Q: What does PBEsol give for RbNdS$_2$ in R$\bar{3}$m, no. 166?
A: The highest spin moment of any atom is 2.890 μB.

Task: estimate the HSE06 result for BaCeCo2O6 in P4/mmm (remark: doubtful).
Answer: highest spin moment of any atom 0.006 μB

Q: What does HSE06 give for La$_2$MnO$_4$ in I4/mmm, no. 139?
A: The highest spin moment of any atom is 4.208 μB.

Task: estimate the TASK result for ScHfCoZn in P4mm (spins ferromagnetic) (remark: doubtful).
Answer: highest spin moment of any atom 1.347 μB

Task: estimate the rMS-RPBEl result for CrAl in Fd$\bar{3}$m, no. 227 (+3% biaxial strain in the (110) plane, other dimensions held).
Answer: highest spin moment of any atom 2.913 μB, strain energy E$_s$ 17.97 meV/atom and average in-plane normal stress (+ tensile, − compressive) 6.466 GPa

Q: What does PBEsol+SOC give for Mg$_2$VO$_3$ in Immm, no. 71?
A: The highest spin moment of any atom is 2.331 μB and the maximum on-site orbital magnetic moment (absolute value) is 0.031 μB.

Task: estimate the AM05 result for CuGeF4 in C2/c (at 3 GPa).
Answer: highest spin moment of any atom 0.644 μB

Task: estimate the r2SCAN result for SrFeBi$_2$O$_6$ in R3, no. 146.
Answer: highest spin moment of any atom 4.038 μB

Task: estimate the HSE06 result for Hf$_3$MnPd$_{12}$ in P4/mmm, no. 123 (+1.5% shear strain between [001] and [110]) (remark: doubtful: the result may have an error that comes from the set-up or the analysis).
Answer: highest spin moment of any atom 4.567 μB

Task: estimate the HSE06 result for Sr$_2$CoB$_2$O$_6$ in C2/m, no. 12.
Answer: highest spin moment of any atom 2.739 μB

Q: What does r2SCAN give for Cd$_3$MnTe$_4$ in R3m, no. 160 (spins alternating (0001) planes)?
A: The highest spin moment of any atom is 4.444 μB and the energy difference ΔE with respect to the ferromagnetically initialised state is -0.41 meV per Mn atom.

Q: What does HSE06 give for VGaF$_3$ in Pm$\bar{3}$m, no. 221 (+2% biaxial strain in the (001) plane)?
A: The highest spin moment of any atom is 2.414 μB, the strain energy E$_s$ is 5.747 meV/atom and the average in-plane normal stress (+ tensile, − compressive) is 3.083 GPa.